DFT results

Formula, Space group, System, Theory, Remark, Result
KScSeS, C2/m, -, r2SCAN, -, θ_D from elastic constants 350.2 K
purple plague (AuAl2), -, "cadmium-for-aluminum substitution, substitution level 1/16", r2SCAN, -, substitutional energy 0.95 eV
full-Heusler Co2FeSi, -, "zinc-for-silicon substitution, substitution level 1/8", AM05, doubtful: it includes the strain energy of another functional's geometry, substitutional energy 0.94 eV
Y3Sc2GaN6, Cm, "carbon-for-nitrogen substitution (next to 2 Ga, 3 Sc and 1 Y), substitution level 1/18", r2SCAN+SOC, -, theoretical widest gap in the density of states around E_F 0.976 eV; theoretical HOMO-LUMO gap 0.000 eV
Ni3Au4, I4/mmm, "neutral vacancy on the nickel sublattice (13-fold site), 35-atom simulation cell", r2SCAN, -, average outward relaxation of the first-neighbor shell around the defect -0.069 Å; maximum host-atom displacement 0.226 Å
CdInPSe, R3m, "(11-20) slab, film thickness 4.2 Å", HSE06, -, ⟨d_NN⟩ 2.510 Å; z_max − z_min of the slab's atomic positions 2.575 Å; shortest interatomic distance d_min 2.463 Å
In4Ga3AlSb8, Pm, "mercury-for-gallium substitution (site 1 of 3), substitution level 1/6", HSE06, -, theoretical widest gap in the density of states around E_F 0.239 eV; theoretical HOMO-LUMO gap 0.000 eV
ZrAgAl, P-62m, -, PET-OMAD-S (machine-learned potential), -, K_0 118 GPa
AgSn4, C2/m, "neutral vacancy on the silver sublattice, 30-atom supercell, Sn-rich conditions", r2SCAN, -, defect formation energy 0.93 eV
GaAl4AsSb4, R3m, "(11-20) slab, film thickness 6.4 Å", vdW-DF3-opt2, -, electron affinity χ 4.94 eV
LaYAl2, P4/mmm, "(110) surface, 20.6 Å film", r2SCAN+rVV10, -, surface energy 1.16 J m⁻²
MoVSe2Te2, P3m1, -, r2SCAN, -, mean density of states in a window of roughly ±0.4 eV centred on E_F 0.225 states/eV per atom; spin polarisation near the Fermi level 16.03 %; maximum local spin moment 1.130 μ_B
TiNbZn4, F-43m, "neutral vacancy on the niobium sublattice, 24-atom simulation cell", PBEsol, -, mean density of states in a window of roughly ±0.4 eV centred on E_F 0.819 states/eV per atom
MgZrRhIn, F-43m, "neutral magnesium-on-zirconium antisite defect, 32-atom supercell, elemental reference states", r2SCAN, -, defect formation energy 1.55 eV
A15 Mo3Ge, Pm-3n, "Bi substituting for Mo, 1 in 24", PBEsol, -, mean density of states in a window of roughly ±0.4 eV centred on E_F 0.541 states/eV per atom
Hf2Ti2CN3, P4/mmm, -, PBEsol, -, mean density of states in a window of roughly ±0.4 eV centred on E_F 0.357 states/eV per atom
AgAlS2, P3m1, "Sn substituting for S (4-fold site), 1 in 18", AM05, -, net spin magnetisation per cell 0.002 μ_B; maximum local spin moment 0.000 μ_B
YIrZn, P31m, "cadmium-for-zinc substitution, substitution level 1/9", PET-OMAD-S (machine-learned potential), -, substitutional energy 0.45 eV
Fe3Al4, C2/m, "Au substituting for Fe (next to 8 Al and 4 Fe), 11.1% Au", PBEsol+DMFT, -, maximum long-time d-shell magnetic moment in the paramagnetic phase 1.084 μ_B; largest instantaneous d-shell moment m_inst 1.922 μ_B
HfNi2Te3, C2/m, -, PBEsol, -, K_0 57 GPa
In7AlAs8, R3m, "neutral vacancy on the indium sublattice (site 5 of 7), 48-atom supercell, elemental reference states", SevenNet-0 (machine-learned potential), -, defect formation energy 1.87 eV
Hf4Pt4AlInSb2, I-4, -, N12, -, formation enthalpy -0.86 eV per atom
Ti2S3, R-3, "cobalt-for-titanium substitution (site 2 of 3), substitution level 1/12", r2SCAN+rVV10, doubtful, net spin magnetisation per cell 1.545 μ_B
MgZrPd2, P4/mmm, -, HSEsol, -, theoretical band-gap energy 0.00 eV